First-principles data

Mn located at the Σ5 (001) twist grain boundary of bcc Mo (most stable site, one solute atom per 0.99 nm²) was studied in DFT-r2SCAN, where its r_min(Mn–Mo) measured from the solute equals 2.48 Å, its Q_Bader(Mn solute) equals 0.03 e, its Hirshfeld-partitioned magnetic moment of solute Mn equals 2.83 Bohr magnetons and its volume of the Voronoi polyhedron around the Mn solute equals 15.3 Å^3.